Calculated properties

Compound	Space group	Functional	Remark	Total magnetic moment per atom [μB per atom]
Y2Ba2O5	C2/m, monoclinic	r2SCAN	-	0.00
perovskite RhBiO3	-	HSE06	-	0.00
TlSc8Se3S9	P-3m1	r2SCAN	-	0.00
In10CdGeTe12Se6	P1, triclinic	r²SCAN+rVV10	-	0.00
TlAu2Nb4CN	R3m, rhombohedral	r2SCAN	-	0.00
WTi4O11	P21/m, monoclinic	r²SCAN+rVV10	-	0.00
Ni15VSi8O32	R-3m	r²SCAN+U	-	0.00
PbNi2Ho2	Cmmm, orthorhombic	r2SCAN	4f moments left out	0.00
In5As3P2	Cmc21, orthorhombic	r2SCAN	-	0.00
PdNi2Ge3	Cmmm, orthorhombic	r2SCAN	-	0.00
WTiO4	P2/c, monoclinic	r²SCAN+U	-	0.00
HfY10N12	I4mm, tetragonal	r2SCAN	-	0.00